DFT results

Cs3YTh2S6 in C2/m, #12
functional: r²SCAN+rVV10
D(E_F): 0.51 per eV per atom

K2PaNpS4 in P2/m, #10
functional: r²SCAN+rVV10
D(E_F): 0.22 per eV per atom

ordered W0.4Mo0.6 in I4/mmm, #139
functional: r²SCAN
D(E_F): 0.50 per eV per atom

Ni3Te4Se2 in C2/m, #12
functional: r²SCAN
D(E_F): 0.52 per eV per atom